DFT results

With PBEsol, we obtain for Sb substituting for Nb in cubic perovskite BaNbO3 (space group Pm-3m) (1 in 8) (remark: doubtful: the k-mesh, or the interpolation on it, may be too coarse) a DOS within ~0.4 eV of E_F of 0.310 states/eV per atom.
Calculations on orthorhombic CoAsO4 (space group Pnc2) with HSE06 yield a calculated largest eigenvalue gap in the neighborhood of the Fermi level of 3.414 eV and a calculated electronic gap between occupied and empty levels of 3.414 eV.
Calculations on In replacing Si (site 2 of 3) in orthorhombic BaSi6 (space group Cmcm) (1/36 substitution) with LDA yield a DOS within ~0.4 eV of E_F of 0.344 states/eV per atom.
Calculations on monoclinic W3MoSSe7 (space group Pm) with LDA yield a calculated largest eigenvalue gap in the neighborhood of the Fermi level of 0.935 eV and a calculated electronic gap between occupied and empty levels of 0.935 eV.
Calculations on a neutral Cu vacancy defect (next to 10 Cu) in triclinic CaCu11Si (space group P-1) (26-atom simulation cell) with r2SCAN yield a DOS within ~0.4 eV of E_F of 0.311 states/eV per atom.
Calculations on the (100) surface of CaPd2InGa (space group P4/nmm) (4.3 Å film) with r2SCAN (remark: doubtful) yield a work function Φ of 3.85 eV.
Calculations on the monoclinic Ta2Co3Cu3(010) surface (space group Cm) (5.4 Å thin film) with HISS (remark: doubtful: it includes the strain energy of another functional's geometry) yield a surface energy of 2.77 J m-2.
With PBEsol, we obtain for a neutral Ba-on-Zn antisite in Ba3ZnO4 (space group R-3c) (32-atom cell, from the pure elements) a defect formation energy of -0.04 eV.